Computed values

Within r2SCAN+D3(BJ), Ti2SeTe3 in P21/m is found to have a mean distance between the titanium site and the 8 closest atoms of 2.938 Å.